Computed values

Formula & Space group & Case & Method & Remark & Result \\
\hline
ferroelectric orthorhombic HfO2 & - & C_O–Mg_Hf, charge +1, spin 1/2, on the O site with 3 Hf at a mean 2.10 Å, about C1 symmetry, nucleus: O with 1 Mg at 2.03 Å and 3 Hf at 2.14 to 2.22 Å, 3.21 Å from the atom with the most spin & r²SCAN on HSE06 geometries & the electron may be partly the host's own; in a test radical the isotropic part was over 25% off the all-electron value & isotropic hyperfine parameter a for ¹⁷O -9.66 MHz; ¹⁷O anisotropic hfi parameter (A∥ − a)/2 -2.30 MHz \\
monoclinic ZrO2 & P21/c & C_O–La_Zr, charge 0, spin 1/2, on the O site with 4 Zr at a mean 2.21 Å, about C1 symmetry, nucleus: O with 3 Zr at 2.03 to 2.16 Å, 4.55 Å from the atom with the most spin & DD-PBE0 on HSE06 geometries & - & isotropic hyperfine parameter a for ¹⁷O -11.5 MHz; ¹⁷O anisotropic hfi parameter (A∥ − a)/2 -2.41 MHz; ¹⁷O NQCC -0.85 MHz; spin density integrated over the atom's Voronoi cell 0.014 electrons \\
α-Al2O3 & - & Pd_Al, charge -2, spin 1/2, about C1 symmetry, nucleus: O with 3 Al at 1.77 to 1.86 Å and 1 Pd at 2.10 Å, 2.1 Å from the atom with the most spin & DD-PBE0 on HSE06 geometries & - & isotropic hyperfine parameter a for ¹⁷O -17.5 MHz; ¹⁷O anisotropic hfi parameter (A∥ − a)/2 -5.54 MHz; spin density integrated over the atom's Voronoi cell 0.028 electrons \\